Computed values

1. monoclinic AmI2 (P21/c), (001) slab, 15.2 Å thick film: DFT-PBEsol γ_surf 0.3 J/m²
2. hexagonal AlLa6Sb2 (P-62m), (10-10) slab, 22.0 Å thick film: DFT-HSE06 (remark: doubtful: it includes the strain energy of another functional's geometry) γ_surf 0.7 J/m²
3. tetragonal MoB, (100) slab, 4.7 Å thick film: DFT-r2SCAN γ_surf 3.8 J/m²
4. orthorhombic Ga2Zr (Cmmm), (010) slab, 19.2 Å thick film: PET-OMat-S (machine-learned potential) γ_surf 1.2 J/m²
5. tetragonal NiPtCo3Fe5 (P4mm), (110) slab, 3.8 Å thick film: DFT-HSE06 (remark: doubtful: it includes the strain energy of another functional's geometry) γ_surf 2.3 J/m²
6. tetragonal AlPt8 (I4/mmm), (100) slab, 4.1 Å thick film: HSEsol (remark: doubtful: it includes the strain energy of another functional's geometry) γ_surf 2.6 J/m²
7. orthorhombic ordered Mg0.5Zn0.5O (Pmmn), (100) slab, 9.0 Å thick film: SevenNet-0 (machine-learned potential) γ_surf 1.7 J/m²
8. Ca3Hf2TaN6 (C2/m), (100) surface, 20.8 Å film: DFT-r2SCAN γ_surf 1.2 J/m²
9. tetragonal Al2InIr3 (P4/mmm), (110) slab, 8.4 Å thick film: PET-MAD-S 1.6 (machine-learned potential) γ_surf 2.0 J/m²
10. V3Ru (Fm-3m), (110) surface, 10.4 Å film: DFT-HSE06 (remark: doubtful: it includes the strain energy of another functional's geometry) γ_surf 3.1 J/m²
11. PtNi2Ge4 (R-3m), (10-11) surface, 9.8 Å film: DFT-r2SCAN γ_surf 1.1 J/m²
12. orthorhombic Np (Pnma), (001) slab, 8.3 Å thick film: r2SCAN+SOC (remark: doubtful: it includes the strain energy of another functional's geometry) γ_surf 2.5 J/m²
13. orthorhombic CoTi (Pnma), (010) slab, 12.2 Å thick film: DFT-PBEsol γ_surf 2.6 J/m²
14. orthorhombic W2Si (Fddd), (010) slab, 4.2 Å thick film: DFT-r2SCAN γ_surf 2.6 J/m²
15. CuAuSn (I4/mmm), (100) surface, 8.2 Å film: DFT-HSE06 (remark: doubtful: it includes the strain energy of another functional's geometry) γ_surf 0.8 J/m²
16. rhombohedral CoFe6 (R-3), (11-20) slab, 10.5 Å thick film: DFT-r2SCAN (remark: doubtful: it includes the strain energy of another functional's geometry) γ_surf 2.7 J/m²
17. PdCu2 (I4/mmm), (001) surface, 4.5 Å film: TM (remark: doubtful: it includes the strain energy of another functional's geometry) γ_surf 2.2 J/m²
18. orthorhombic AgRbO2 (Cmcm), (100) slab, 11.6 Å thick film: HISS (remark: doubtful: it includes the strain energy of another functional's geometry) γ_surf 0.2 J/m²
19. orthorhombic WTi2ZrN2 (Amm2), (010) slab, 13.8 Å thick film: PET-OMAD-S (machine-learned potential) γ_surf 1.8 J/m²
20. tetragonal Pt5V4Ti (P4/mmm), (110) slab, 5.7 Å thick film: r2SCAN+D3(BJ) (remark: doubtful: it includes the strain energy of another functional's geometry) γ_surf 3.1 J/m²
21. tetragonal Ir4Ti4Zr5 (I4/m), (110) slab, 22.4 Å thick film: DFT (LDA) (remark: doubtful: it includes the strain energy of another functional's geometry) γ_surf 2.6 J/m²
22. YPdAl (Pnma), (001) surface, 7.7 Å film: DFT-HSE06 (remark: doubtful: it includes the strain energy of another functional's geometry) γ_surf 1.5 J/m²
23. monoclinic ordered Ga0.5Al0.5Cl2 (P21/c), (001) slab, 4.7 Å thick film: DFT-PBEsol γ_surf 0.0 J/m²
24. tetragonal Zn5NbHf4 (P4/mmm), (101) slab, 6.5 Å thick film: DFT-PBEsol γ_surf 2.1 J/m²
25. hexagonal CaSb (P63/mmc), (10-10) slab, 16.4 Å thick film: HISS (remark: doubtful: it includes the strain energy of another functional's geometry) γ_surf 0.5 J/m²
26. tetragonal PtRh4Mg5 (P4/mmm), (110) slab, 4.4 Å thick film: DFT-PBEsol γ_surf 1.6 J/m²
27. tetragonal NiRhP (P4/nmm), (100) slab, 3.5 Å thick film: DFT-HSE06 (remark: doubtful: it includes the strain energy of another functional's geometry) γ_surf 1.7 J/m²
28. Ca3AuIn3Ge2 (P-62m), (10-10) surface, 6.3 Å film: DFT-r2SCAN γ_surf 0.9 J/m²
29. tetragonal NiK2O2 (I4/mmm), (110) slab, 8.3 Å thick film: PET-OMat-S (machine-learned potential) γ_surf 0.2 J/m²
30. tetragonal BiPdMg2 (P4/mmm), (110) slab, 4.6 Å thick film: r2SCAN+SOC γ_surf 0.7 J/m²
31. tetragonal AuCs2H5 (I4mm), (100) slab, 12.4 Å thick film: DFT-HSE06 γ_surf 0.1 J/m²
32. MoPt4 (I4/m), (100) surface, 9.3 Å film: GAM (remark: doubtful: it includes the strain energy of another functional's geometry) γ_surf 2.4 J/m²